Calculated properties

Compound  Symmetry  Method  Remark  E_f [eV atom⁻¹]
PdAu6Al  P4/mmm  MACE-MPA-0 (machine-learned potential)  -  -0.15
YPdCd  P-62m  PET-MAD-S 1.6 (machine-learned potential)  -  -0.75
CoAl2  I4/mmm  RPA@r2SCAN  -  -0.36
parascandolaite (potassium magnesium fluoride)  -  DFT-PBEsol  -  -3.32
Zr3NiGa2Al3  P-62m  DFT-PBEsol  -  -0.66
Ca4AuO5  I4/m  PBEsol+D3  doubtful: it includes the strain energy of another functional's geometry  -2.43
FeCo4AgGa2  P4/mmm  DFT-r2SCAN  doubtful: it includes the strain energy of another functional's geometry  0.00
SrCoNi4  P-6m2  DFT-PBEsol  -  0.07
MgHg2Te3  Cc  DFT-r2SCAN  -  -0.47
RuF2I2  Cmmm  rVV10  not the ground state  -1.19
VRu7  Fm-3m  DFT-PBEsol  -  0.01
Bi3O4I  P4/mmm  DFT-r2SCAN  -  -1.28
CoNi3GeSi3  R3  DFT (LDA)  doubtful: it includes the strain energy of another functional's geometry  -0.48
YbNiIn5  P4/mmm  SCAN+rVV10  doubtful: it includes the strain energy of another functional's geometry  -0.42
Sr3In2O6  I4/mmm  DFT-PBEsol  -  -2.26
Au5CoNi2  I4/mmm  DFT (LDA)  doubtful: it includes the strain energy of another functional's geometry  0.19